Simulation summary

Calculations on TaVWSi6 (space group Fmm2) with r2SCAN+SOC (remark: doubtful: it includes the strain energy of another functional's geometry) yield a formation energy per atom of -0.34 eV atom⁻¹.
With HSE06, we obtain for orthorhombic Ca₄MgTe₄S (space group #71) a computed energy band gap of 2.48 eV.
Calculations on a neutral Ga vacancy (site 3 of 6) in Ga2NAs (space group Pm) (24-atom cell, from the pure elements) with PBEsol yield an energy of formation of 1.53 eV.
With r²SCAN, we obtain for V(Sb)× in monoclinic Au₃In₂Sb (gold indium antimonide) (space group #12) (supercell of 36 atoms) an average outward breathing displacement of the defect's nearest neighbours of -0.010 Å and a largest atomic shift in the host crystal of 0.152 Å.
With PBEsol, we obtain for a (100) slab of tetragonal Mg₂LaZn₂ intermetallic (space group #139) (t_film = 4.3 Å) a specific surface energy of 0.99 J m⁻².
With HSE06, we obtain for vanadium incorporated on the Mo sublattice in a sheet of ordered W₀.₅Mo₀.₅S₂ (substituted fraction x = 1/6) a computed largest energy gap near the Fermi level of 1.890 eV and a computed electronic gap between occupied and empty levels of 0.000 eV.
Calculations on orthorhombic ordered In₀.₅Ga₀.₅P (space group #65) with MACE-MPA-0 (machine-learned potential) yield a volume per atom of 24.9 Å3/atom.
With MEAM (force field), we obtain for the (311) surface of VPt3 (space group Pm-3m) (3.5 Å film) a specific surface energy of 2.38 J m⁻².
With r²SCAN, we obtain for Mn(Cu) in cubic GdAgCu₄ intermetallic (space group #216) (substituted fraction x = 1/16) (remark: doubtful: it includes the strain energy of another functional's geometry) a substitutional energy of 0.35 eV.
With r²SCAN, we obtain for an atomically thin sheet of monoclinic TaGaOCl₄ (space group #5) (3 ML) an electron affinity of 5.11 eV.
With HSE06, we obtain for a (100) slab of orthorhombic CdHg₂S₃ (cadmium mercury sulfide) (space group #44) (t_film = 12.4 Å) a specific surface energy of 0.26 J m⁻².
Calculations on BaLa2Pt (space group R-3m) with r2SCAN+SOC yield a density of electronic states g(E) within roughly 0.2 eV on either side of the Fermi level of 1.401 states/eV per atom and a mean Fermi speed of 1.594 10⁵ m/s.